Simulation summary

CaZn$_{3}$Ga [I4mm]
functional: GGA-PBEsol
compression modulus: 65 GPa

Pd$_{4}$Pt$_{4}$SiGe$_{3}$ [I4mm]
functional: GGA-PBEsol
compression modulus: 189 GPa

ZrNb2WN4 [P3m1]
functional: GGA-PBEsol
compression modulus: 328 GPa

LaAuAs [P3m1]
functional: PET-OMAD-S (machine-learned potential)
compression modulus: 85 GPa

Sr$_{2}$SiGeH$_{12}$ [R-3m]
functional: GGA-PBEsol
compression modulus: 46 GPa

Mg2NiCu [Fm-3m]
functional: GGA-PBEsol
compression modulus: 87 GPa

Zr$_{3}$O$_{2}$ [R-3c]
functional: GGA-PBEsol
compression modulus: 194 GPa

Cs$_{2}$YbBr$_{4}$ [I4/mmm]
functional: GGA-PBEsol
compression modulus: 18 GPa